Simulation summary

ZnHfS$_2$O (Cc, no. 9) by HSE06 → ΔH$_f$ -1.75 eV/atom
ordered Cs$_2$Sr$_2$As$_{0.5}$P$_{0.5}$Bi (I4mm, no. 107) by r²SCAN+D3(BJ)+SOC → ΔH$_f$ -0.92 eV/atom
Ti-Nb-Au compound Ti$_3$Nb$_3$Au$_2$ (R32, no. 155) by r2SCAN → ΔH$_f$ -0.31 eV/atom
Ba2IrH5 (I4mm) by MS1 → ΔH$_f$ -0.60 eV/atom